First-principles data

Within LAK on r2SCAN geometries, a Zn atom (bonded to 3 O; to 4 O without the defect; 2.95 Å from the defect) at an O vacancy holding two H (charge 0; as two H on metals; the missing O was bonded to 1 In and 3 Zn; nearest metals Zn at 1.9 Å, In at 2.0 Å, Zn at 2.1 Å, Zn at 2.9 Å and Zn at 3.1 Å) in amorphous InGaZnO4 of low density (4.75 g/cm³) (remark: such values missed their lab check; a learned potential made the glass) is found to have a ⁶⁷Zn quadrupolar coupling constant C_Q of 46.8 MHz.